Calculated properties

At the ωB97M(2) with measured sublimation enthalpies level, the reaction Rh(hfac)(CO)2(g) + 1/2 CH3OH(g) → Rh(s) + 1/2 Hhfac(g) + CF3CHO(g) + 1/4 C2H4(g) + 5/2 CO(g) (Hhfac: hexafluoroacetylacetone (enol), hfac: hexafluoroacetylacetonate) (remark: the same calculation in ωB97M-V missed its lab check) shows a ΔHr at 298 K of 1.59 eV. At the ωB97M(2) with measured sublimation enthalpies level, the reaction CoCp(CO)2(g) + 5/14 (CH3)3CNH2(g) → Co(s) + 15/14 CpH(g) + 5/14 CH3C(CH2)NH2(g) + 2 CO(g) (remark: the same calculation in ωB97M-V missed its lab check) shows a ΔHr at 298 K of 3.60 eV. At the CCSD(T) with measured sublimation enthalpies level, the reaction 1/3 [CuCl]3(g) + 1/2 CH3CH(CH3)OH(g) → Cu(s) + 1/2 CH3C(CH3)O(g) + HCl(g) shows a ΔHr at 298 K of 0.41 eV. At the CCSD(T) with measured sublimation enthalpies level, the reaction MoCl5(g) + 5/4 SiH4(g) → Mo(s) + 5/4 SiCl4(g) + 5/2 H2(g) shows a ΔHr at 298 K of -4.94 eV. According to ωB97M-V with measured sublimation enthalpies and rev-vdW-DF2's formation energy of the solid, the reaction Ti(CH3CH(CH3)O)4(g) + 2 SiH3Cl(g) → TiSi2(s) + 4 CH3C(CH3)O(g) + 4 H2(g) + 2 HCl(g) (remark: this method missed its lab check) has a ΔHr at 298 K of 5.54 eV. At the CCSD(T) with measured sublimation enthalpies and rev-vdW-DF2's formation energy of the solid level, the reaction Ti(CH3)2Cp2(g) + SiH4(g) → TiSi(s) + 16/7 CpH(g) + 2 H2(g) + 4/7 CH4(g) shows a ΔHr at 298 K of 0.49 eV. At the ωB97M-V with measured sublimation enthalpies and rev-vdW-DF2's formation energy of the solid level, the reaction MoOCl4(g) + 3 SiH3CH3(g) → MoSi2(s) + SiCl4(g) + CO(g) + 5 H2(g) + 2 CH4(g) (remark: this method missed its lab check) shows a ΔHr at 298 K of -4.51 eV. At the ωB97M(2) with measured sublimation enthalpies level, the reaction W((CH3)3CN)2(N(CH3)2)2(g) + 6 (CH3)3CNH2(g) → W(s) + 12 CH3CH2CH3(g) + 5 N2(g) (remark: the same calculation in ωB97M-V missed its lab check) shows a ΔHr at 298 K of -3.31 eV. At the ωB97M-V with measured sublimation enthalpies level, the reaction Ni(CH2CHCH2)Cp(g) + 88/5 O3(g) → Ni(s) + 8 CO2(g) + 17/5 H2(g) + 88/5 O2(g) + 8/5 H2O(g) (remark: this method missed its lab check) shows a ΔHr at 298 K of -72.15 eV. At the ωB97M-V with measured sublimation enthalpies level, the reaction Ru(dmpd)2(g) + 7/3 H2O(g) → Ru(s) + 11/6 Hdmpd(g) + 7/6 CO2(g) + 7/3 H2(g) (Hdmpd: 2,4-dimethyl-1,3-pentadiene, dmpd: 2,4-dimethylpentadienyl) (remark: this method missed its lab check) shows a ΔHr at 298 K of -0.39 eV. At the ωB97M(2) with measured sublimation enthalpies and rev-vdW-DF2's formation energy of the solid level, the reaction Co(EtCp)2(g) + Si2Cl6(g) + 8 H2(g) → CoSi2(s) + 7 C2H4(g) + 6 HCl(g) (remark: the same calculation in ωB97M-V missed its lab check) shows a ΔHr at 298 K of 6.14 eV. According to ωB97M-V with measured sublimation enthalpies, the reaction Ir(EtCp)(chd)(g) + 7/2 N2H4(g) → Ir(s) + C6H6(g) + 7 HCN(g) + 9 H2(g) (chd: 1,3-cyclohexadiene) (remark: this method missed its lab check) has a ΔHr at 298 K of 5.92 eV.